With DFT-LDA, we obtain for a bismuth substitutional on platinum (Bi_{Pt}) (next to 1 S, 1 Se and 4 Te) in Pt4SSe4Te3 (P1) (site fraction 1/8) a mean density of states in a window of roughly ±0.4 eV centred on EF of 0.347 states/eV per atom.
Calculations on the neutral copper vacancy (V_{Cu}) in MoCuAl4 (I4/mmm) (24-atom simulation cell) with MVS yield a mean density of states in a window of roughly ±0.4 eV centred on EF of 0.146 states/eV per atom.
Calculations on a neutral Al vacancy in Zr2V3Al (R-3m) (24-atom cell) with DFT (r2SCAN) yield a mean density of states in a window of roughly ±0.4 eV centred on EF of 1.555 states/eV per atom.
Calculations on Mg2LaAg (F-43m) with SOGGA yield a mean density of states in a window of roughly ±0.4 eV centred on EF of 0.560 states/eV per atom.
With HISS, we obtain for the neutral aluminum vacancy (V_{Al}) (12-fold site) in Ca2PdCuAl4 (Amm2) (32-atom simulation cell) a mean density of states in a window of roughly ±0.4 eV centred on EF of 0.343 states/eV per atom.
With SCAN+rVV10, we obtain for a neutral germanium antisite on the titanium site (Ge_{Ti}) in HfTiGe (P4/nmm) (24-atom simulation cell) a mean density of states in a window of roughly ±0.4 eV centred on EF of 0.623 states/eV per atom.
With GAM, we obtain for FeNi4Zn3 (P4/mmm) a mean density of states in a window of roughly ±0.4 eV centred on EF of 0.524 states/eV per atom, an electron spin polarization in an energy window around EF of -34.24 % and a maximum spin magnetic moment on a single atom of 2.945 Bohr magnetons.
With rev-vdW-DF2, we obtain for Nb4InGaC2 (P-6m2) a mean density of states in a window of roughly ±0.4 eV centred on EF of 0.425 states/eV per atom.
With hybrid DFT (HSE06), we obtain for Ni4Cu4Zn (I4/mmm) a mean density of states in a window of roughly ±0.4 eV centred on EF of 0.488 states/eV per atom.
With DFT (PBEsol), we obtain for LaCdInGaAl4 (P4mm) a mean density of states in a window of roughly ±0.4 eV centred on EF of 0.374 states/eV per atom.
With WC, we obtain for a bismuth substitutional on titanium (Bi_{Ti}) (site 2 of 5) in Ti5V3Al2N6 (P3m1) (5% Bi doping) a mean density of states in a window of roughly ±0.4 eV centred on EF of 0.526 states/eV per atom.
With DFT (r2SCAN), we obtain for a titanium substitutional on niobium (Ti_{Nb}) in NbVMo6 (P4/mmm) (site fraction 1/4) a mean density of states in a window of roughly ±0.4 eV centred on EF of 0.541 states/eV per atom.
Calculations on a neutral Mg-on-Ni antisite in Mg5Ni (P-62m) (36-atom cell) with MN12-SX yield a mean density of states in a window of roughly ±0.4 eV centred on EF of 0.321 states/eV per atom.
Calculations on the neutral magnesium vacancy (V_{Mg}) (site 2 of 7) in Mg14NiSn (Amm2) (32-atom simulation cell) with TM yield a mean density of states in a window of roughly ±0.4 eV centred on EF of 0.410 states/eV per atom.
With DFT (r2SCAN), we obtain for an iron substitutional on manganese (Fe_{Mn}) in Mn2Ni5Si (Pbam) (site fraction 1/8) a mean density of states in a window of roughly ±0.4 eV centred on EF of 0.456 states/eV per atom, an electron spin polarization in an energy window around EF of -17.03 %, a total magnetic moment per cell of 40.75 Bohr magnetons and a maximum spin magnetic moment on a single atom of 3.726 Bohr magnetons.
With hybrid DFT (HSE06), we obtain for the neutral rhodium vacancy (V_{Rh}) in Sc2Rh6B (Fm-3m) (36-atom simulation cell) a mean density of states in a window of roughly ±0.4 eV centred on EF of 0.551 states/eV per atom.
With DFT (PBEsol), we obtain for tetrapalladium sulfide (Pd4S) (P-421c) a mean density of states in a window of roughly ±0.4 eV centred on EF of 0.593 states/eV per atom, a Hill-averaged shear modulus GH of 47.93 GPa, a Young's modulus (Voigt–Reuss–Hill average) of 132.1 GPa, a second-order elastic constant C11 of 265.6 GPa, a second-order elastic constant C12 of 133.1 GPa and a second-order elastic constant C13 of 147.9 GPa.
Calculations on the neutral aluminum vacancy (V_{Al}) (13-fold site) in Ir3PtAl4 (P4/mmm) (32-atom simulation cell) with TPSS yield a mean density of states in a window of roughly ±0.4 eV centred on EF of 0.253 states/eV per atom.
Calculations on Cd4Pt4SiGe3 (Pm) with DFT (PBEsol) yield a mean density of states in a window of roughly ±0.4 eV centred on EF of 0.321 states/eV per atom and an excess enthalpy over a mechanical mixture of Pnma CdPtSi and Pnma CdPtGe of -1.331 meV per atom.
Calculations on NbMo2CrC2 (P3m1) with DFT-LDA (remark: doubtful: the average over energy may be far from the value at the Fermi level itself, and can even change the other way) yield a mean density of states in a window of roughly ±0.4 eV centred on EF of 0.600 states/eV per atom.
With vdW-DF3-opt1, we obtain for a zinc substitutional on gallium (Zn_{Ga}) in ScIrGa (Pnma) (site fraction 1/8) a mean density of states in a window of roughly ±0.4 eV centred on EF of 0.550 states/eV per atom.
With vdW-DF-cx, we obtain for TiWNiCu (P4mm) (remark: doubtful: the average over energy may be far from the value at the Fermi level itself, and can even change the other way) a mean density of states in a window of roughly ±0.4 eV centred on EF of 0.919 states/eV per atom.
With r2SCAN+SOC, we obtain for RuCoAl2 (Pmm2) a mean density of states in a window of roughly ±0.4 eV centred on EF of 0.539 states/eV per atom.
Calculations on the neutral selenium vacancy (V_{Se}) (site 2 of 2) in FeCo2NiSe6 (R3) (30-atom simulation cell) with DFT (r2SCAN) yield a mean density of states in a window of roughly ±0.4 eV centred on EF of 0.515 states/eV per atom, an electron spin polarization in an energy window around EF of 7.84 %, a total magnetic moment per cell of 10.63 Bohr magnetons and a maximum spin magnetic moment on a single atom of 2.783 Bohr magnetons.